First-principles data

Q: What does r2SCAN give for Na2Al2Te3S (Cmcm)?
A: The E_f is -0.94 eV/atom.

Q: What does r2SCAN give for K2Li6CeO6 (R-3)?
A: The E_f is -2.17 eV/atom.

Q: What does r2SCAN give for K15In7Ir8O30 (C2/m)?
A: The E_f is -1.44 eV/atom.

Q: What does r2SCAN give for Na6WSiS8 (I-4)?
A: The E_f is -1.14 eV/atom.

Q: What does r2SCAN+rVV10 give for Sc31As10S30 (P1)?
A: The E_f is -2.02 eV/atom.

Q: What does r2SCAN give for Ta4WSi3 (I4/mcm)?
A: The E_f is -0.56 eV/atom.

Q: What does r2SCAN give for Sc7N9 (P4/mmm)?
A: The E_f is -1.83 eV/atom.

Q: What does r2SCAN give for V4Ge2C3 (P63/mmc)?
A: The E_f is -0.44 eV/atom.

Q: What does r2SCAN give for HfPt2CdAs2 (I-42d)?
A: The E_f is -0.65 eV/atom.

Q: What does r2SCAN give for SrSc18Hf5N24 (I4/mmm)?
A: The E_f is -2.10 eV/atom.

Q: What does r2SCAN+rVV10 give for BeTh4Zr2Cl12 (P-1)?
A: The E_f is -1.99 eV/atom.

Q: What does r2SCAN give for beta-In(IO3)3 (treated as non-magnetic)?
A: The E_f is -0.60 eV/atom.

Q: What does r2SCAN give for Sr2PtO4 (P-62m)?
A: The E_f is -2.05 eV/atom.

Q: What does r2SCAN+rVV10 give for Mo3Ga2Ge4 (Fdd2)?
A: The E_f is -0.14 eV/atom.

When Sn (gray, Fd-3m) is measured, the formation enthalpy is -2 kJ/mol (298.15 K).
Q: What does r2SCAN+rVV10 give for β-Sn?
A: The E_f is 0.07 eV/atom.

Task: estimate the r2SCAN+rVV10 result for K5Ir8B8 (I4/mmm).
Answer: E_f -0.26 eV/atom

Q: What does r2SCAN+U give for Zn15Ni13Co2O30(OH)2 (Cm)?
A: The E_f is -1.37 eV/atom.

Q: What does r2SCAN give for YUO4 (Fddd)?
A: The E_f is -3.79 eV/atom.

Q: What does r2SCAN+rVV10 give for CsIn2SbSe2 (P-4m2)?
A: The E_f is -0.76 eV/atom.

Q: What does r2SCAN give for NaY3SiS7 (P63)?
A: The E_f is -1.85 eV/atom.

Q: What does r2SCAN0 give for LiCa7Te8F48 (R3m)?
A: The E_f is -2.84 eV/atom.

Q: What does r2SCAN+rVV10 give for CuInSnSe4 (I-4)?
A: The E_f is -0.48 eV/atom.

Q: What does r2SCAN give for ThNTe (P4/nmm)?
A: The E_f is -1.54 eV/atom.

Q: What does r2SCAN give for Zr5Ir3Au7 (I4mm)?
A: The E_f is -0.67 eV/atom.